Computed values

Calculations on HgZn₂SSe₂(010) surface in Cm (6.0 Å thin film) with WC yield a surface energy γ of 0.45 J m-2.